Computed values

Formula	Space group	System	Theory	Remark	Result
MgO	Fm-3m	Ga on Mg's site next to Na on Mg's site, in its lowest form at each charge	r²SCAN	not checked against measurements	lowest eigenvalue of the elastic dipole tensor in charge state 0 (positive for lattice expansion) 2.6 eV; intermediate eigenvalue of the elastic dipole tensor in charge state 0 (positive for lattice expansion) 3.8 eV; largest principal value of the elastic dipole tensor in charge state 0 (positive for lattice expansion) 3.8 eV
BN	F-43m, No. 216	complex of beryllium at the boron position and beryllium at the boron position, lowest-energy configuration for each charge state	HSEsol	the pair may not be bound; not checked against measurements	P_min (q = -2, EF at VBM), lowest principal value of the elastic dipole tensor Pij (P > 0 for expansion) 13.3 eV; elastic dipole P_mid (intermediate eigenvalue, positive for outward expansion of the crystal), charge -2, EF = VBM 14.7 eV; maximum eigenvalue of the elastic dipole tensor Pij for q = -2 and EF = E_VBM (positive = expansive) 15.6 eV
HfSiO4	I4_1/amd, No. 141	complex of a hydrogen interstitial and lanthanum at the hafnium position, lowest-energy configuration for each charge state	DD-r²SCAN	the supercell may bias an open shell's anisotropy; not checked against measurements	P_min (q = +2, EF at VBM), lowest principal value of the elastic dipole tensor Pij (P > 0 for expansion) 26.3 eV; elastic dipole P_mid (intermediate eigenvalue, positive for outward expansion of the crystal), charge +2, EF = VBM 30.0 eV; maximum eigenvalue of the elastic dipole tensor Pij for q = +2 and EF = E_VBM (positive = expansive) 41.5 eV
bixbyite Y2O3	-	bismuth at the yttrium position, lowest-energy configuration for each charge state	r²SCAN	not checked against measurements	lowest eigenvalue of the elastic dipole tensor in charge state 0 (positive for lattice expansion) 4.6 eV; intermediate eigenvalue of the elastic dipole tensor in charge state 0 (positive for lattice expansion) 4.6 eV; largest principal value of the elastic dipole tensor in charge state 0 (positive for lattice expansion) 5.2 eV
ZrSiO4	I4_1/amd, No. 141	complex of a vacant oxygen site and phosphorus at the silicon position, lowest-energy configuration for each charge state	DD-r²SCAN	the spin is unsure; not checked against measurements	P_min (q = -1, EF at VBM), lowest principal value of the elastic dipole tensor Pij (P > 0 for expansion) -4.8 eV; elastic dipole P_mid (intermediate eigenvalue, positive for outward expansion of the crystal), charge -1, EF = VBM -0.8 eV; maximum eigenvalue of the elastic dipole tensor Pij for q = -1 and EF = E_VBM (positive = expansive) 1.8 eV
Ge	-	complex of a fluorine interstitial and a germanium vacancy, lowest-energy configuration for each charge state	HSE06	-	P_min (q = +1, EF at VBM), lowest principal value of the elastic dipole tensor Pij (P > 0 for expansion) -8.3 eV; elastic dipole P_mid (intermediate eigenvalue, positive for outward expansion of the crystal), charge +1, EF = VBM -1.4 eV; maximum eigenvalue of the elastic dipole tensor Pij for q = +1 and EF = E_VBM (positive = expansive) 7.0 eV
HfO2	Pca2_1, No. 29	complex of silicon at the hafnium position and scandium at the hafnium position, lowest-energy configuration for each charge state	HSE06	the pair may not be bound; not checked against measurements	P_min (q = -3, EF at VBM), lowest principal value of the elastic dipole tensor Pij (P > 0 for expansion) 9.4 eV; elastic dipole P_mid (intermediate eigenvalue, positive for outward expansion of the crystal), charge -3, EF = VBM 12.4 eV; maximum eigenvalue of the elastic dipole tensor Pij for q = -3 and EF = E_VBM (positive = expansive) 22.7 eV
sinoite (Si2N2O)	-	vanadium at the silicon position, lowest-energy configuration for each charge state	HSE06	the supercell may bias an open shell's anisotropy; not checked against measurements	lowest eigenvalue of the elastic dipole tensor in charge state 0 (positive for lattice expansion) 2.8 eV; intermediate eigenvalue of the elastic dipole tensor in charge state 0 (positive for lattice expansion) 7.0 eV; largest principal value of the elastic dipole tensor in charge state 0 (positive for lattice expansion) 9.0 eV
wurtzite GaN	P63mc	Li on Ga's site next to interstitial H, in its lowest form at each charge	DD-r²SCAN	not checked against measurements	P_min (q = -1, EF at VBM), lowest principal value of the elastic dipole tensor Pij (P > 0 for expansion) 3.8 eV; elastic dipole P_mid (intermediate eigenvalue, positive for outward expansion of the crystal), charge -1, EF = VBM 3.8 eV; maximum eigenvalue of the elastic dipole tensor Pij for q = -1 and EF = E_VBM (positive = expansive) 6.9 eV
zinc-blende GaP	F-43m	Cd on Ga's site next to Te on P's site, in its lowest form at each charge	HSE06	not checked against measurements	lowest eigenvalue of the elastic dipole tensor in charge state 0 (positive for lattice expansion) 11.2 eV; intermediate eigenvalue of the elastic dipole tensor in charge state 0 (positive for lattice expansion) 13.6 eV; largest principal value of the elastic dipole tensor in charge state 0 (positive for lattice expansion) 13.6 eV
beta-Si3N4	P63/m	Mg on Si's site next to Ti on Si's site, in its lowest form at each charge	DD-r²SCAN	not checked against measurements	lowest eigenvalue of the elastic dipole tensor in charge state 0 (positive for lattice expansion) 9.6 eV; intermediate eigenvalue of the elastic dipole tensor in charge state 0 (positive for lattice expansion) 20.4 eV; largest principal value of the elastic dipole tensor in charge state 0 (positive for lattice expansion) 35.0 eV
ZnO	-	complex of sodium at the zinc position and silver at the zinc position, lowest-energy configuration for each charge state	DD-r²SCAN	not checked against measurements	lowest eigenvalue of the elastic dipole tensor in charge state 0 (positive for lattice expansion) 9.5 eV; intermediate eigenvalue of the elastic dipole tensor in charge state 0 (positive for lattice expansion) 11.1 eV; largest principal value of the elastic dipole tensor in charge state 0 (positive for lattice expansion) 14.4 eV